Compound	Symmetry	Case	Method	Remark	Total magnetic moment per atom [μ_B/atom]
cubic MnZn3Se4	P-43m	-	v2-sregTM	-	0.62
orthorhombic YMnCoGe2	F222	-	LDA	doubtful: the result may owe much to the strain of another method's geometry	0.60
tetragonal CrFePt2	I-4m2	-	TM	-	0.10
trigonal CrTiSi3C5	P3m1	-	optB88-vdW	-	0.20
monoclinic Mg5NiO6	C2/m	-	r2SCAN+rVV10	-	0.17
tetragonal Fe6ZnGe	P4/mmm	+1.6% (001) biaxial strain	GGA-PBEsol	-	1.72
CaFe2Al3	P4/mmm	+2.25% shear strain between [110] and [001]	LDA	-	0.42
rhombohedral Na2CoO2	R-3m	-	r2SCAN+rVV10	-	0.69